Crystal, Space group, Case, Theory, Remark, Seebeck coefficient at 600 K (doping 1e+18 per cm³) [μV/K], Seebeck coefficient at 600 K (doping 1e+19 per cm³) [μV/K], Seebeck coefficient at 600 K (doping 1e+20 per cm³) [μV/K], Seebeck coefficient at 600 K (doping 1e+21 per cm³) [μV/K]
ordered GeTe0.25Se0.75, "Pmn21, no. 31", holes, r2SCAN with spin–orbit coupling, "The undoped crystal's own electrons and holes change the coefficient by 10 μV/K or more up to 10¹⁸ per cm³ at 600 K and up to 10¹⁹ at 900 K, and the second set's often at heavier doping and lower temperature too. Those values hang on the gap, and on giving electrons and holes the same relaxation time. r2SCAN usually makes a gap too narrow. HSE06 gives these bands a gap of 0.81 eV", 590, 412, 230, 94